Computed values

## Ni7PtSn8 (P-3m1), uniaxial strain ∥ [1-100]: -2.25%
r2SCAN meta-GGA results
electronic density of states near the Fermi level (within about 0.4 eV): 0.435 states/eV per atom
E(ε) − E(0): 3.139 meV/atom
uniaxial stress (tension positive): -2.654 GPa

## NbW3Se7Te (P3m1)
GFN1-xTB (tight binding) results
electronic density of states near the Fermi level (within about 0.4 eV): 0.384 states/eV per atom
VRH shear modulus G: 31.82 GPa
Young's modulus E in the Hill approximation: 80.72 GPa
elastic modulus C11: 129.0 GPa
elastic modulus C12: 36.83 GPa
elastic modulus C13: 24.39 GPa

## W6Ru7 (R-3m)
DFT-LDA results
electronic density of states near the Fermi level (within about 0.4 eV): 1.001 states/eV per atom

## ScNbRu (Pmmm)
r2SCAN meta-GGA results
electronic density of states near the Fermi level (within about 0.4 eV): 0.761 states/eV per atom

## Rh6PdCu (C2/m), biaxially strained by -0.75% in the (001) plane
HSE06 hybrid DFT results
electronic density of states near the Fermi level (within about 0.4 eV): 0.865 states/eV per atom

## Ba6Zn2HgIn3 (Immm)
r2SCAN meta-GGA results
electronic density of states near the Fermi level (within about 0.4 eV): 0.738 states/eV per atom

## Ni5AgCu4Sb2 (Cm)
HSE06 hybrid DFT results
electronic density of states near the Fermi level (within about 0.4 eV): 0.342 states/eV per atom

## Cd3Y4Fe2 (P2/m), spins alternating (010) planes
SCAN+rVV10 results
electronic density of states near the Fermi level (within about 0.4 eV): 0.751 states/eV per atom
max. atomic spin moment ms: 1.932 Bohr magnetons

## Nb2MoReSe8 (P3m1), -3% biaxial strain in the (0001) plane
HSE06 hybrid DFT results
electronic density of states near the Fermi level (within about 0.4 eV): 0.464 states/eV per atom

## Ir3CuZn4 (Cmcm)
DFT-LDA results
electronic density of states near the Fermi level (within about 0.4 eV): 0.433 states/eV per atom

## Cr2NiCu (P4/mmm)
r2SCAN meta-GGA results
electronic density of states near the Fermi level (within about 0.4 eV): 1.038 states/eV per atom
max. atomic spin moment ms: 2.762 Bohr magnetons

## Ca2SiTe4 (Imma), Imma order with 62% unlike pairs
r2SCAN-L results
electronic density of states near the Fermi level (within about 0.4 eV): 0.299 states/eV per atom

## Nb5Si3 (I4/mcm)
DFT (PBEsol) results
electronic density of states near the Fermi level (within about 0.4 eV): 0.428 states/eV per atom

## HfNb2Pd15Si3 (Cmmm), -0.8% uniaxial strain along [010]
HSE06 hybrid DFT results
electronic density of states near the Fermi level (within about 0.4 eV): 0.443 states/eV per atom

## W2Au10Zn3Pd (Amm2), (001) biaxial strain, ε∥ = -1.5%, ε⊥ = 0
r2SCAN meta-GGA results
electronic density of states near the Fermi level (within about 0.4 eV): 0.435 states/eV per atom
direction-averaged in-plane stress σip (positive for tension): -5.663 GPa

## Sr4In2Zn6Sn3Ge5 (Fmm2), biaxially strained by +1.5% in the (001) plane
DFT (PBEsol) results
electronic density of states near the Fermi level (within about 0.4 eV): 0.236 states/eV per atom
E(ε) − E(0): 3.506 meV/atom
direction-averaged in-plane stress σip (positive for tension): 1.514 GPa

## AuSbAs (P213), at 1 GPa
HSE06 hybrid DFT results
electronic density of states near the Fermi level (within about 0.4 eV): 0.337 states/eV per atom

## MoMn3Te8 (R-3m)
rev-vdW-DF2 results
electronic density of states near the Fermi level (within about 0.4 eV): 0.674 states/eV per atom
spin polarization P close to the Fermi level: -6.76 %
max. atomic spin moment ms: 2.905 Bohr magnetons

## CoPdAu2In (P3m1)
DFT (PBEsol) results
electronic density of states near the Fermi level (within about 0.4 eV): 0.937 states/eV per atom
max. atomic spin moment ms: 1.873 Bohr magnetons

## Sc3Co2Ga (P4/mmm), ferromagnetic (100) sheets with alternating magnetization
r2SCAN meta-GGA results
electronic density of states near the Fermi level (within about 0.4 eV): 0.441 states/eV per atom
max. atomic spin moment ms: 1.172 Bohr magnetons

## Co3Pb2Al (I4/mmm)
DFT (PBEsol) results
electronic density of states near the Fermi level (within about 0.4 eV): 0.717 states/eV per atom
spin polarization P close to the Fermi level: -27.00 %
max. atomic spin moment ms: 0.746 Bohr magnetons

## 4Hb-TaS2 (P63/mmc), +1% biaxial strain in the (0001) plane
HSE06+D3(BJ) results
electronic density of states near the Fermi level (within about 0.4 eV): 0.423 states/eV per atom

## BaSr2CaMg4Co4Sn8 (I4/mmm)
r2SCAN meta-GGA results
electronic density of states near the Fermi level (within about 0.4 eV): 0.563 states/eV per atom

## Ni5Cu3In4 (P3m1)
r2SCAN meta-GGA results
electronic density of states near the Fermi level (within about 0.4 eV): 0.536 states/eV per atom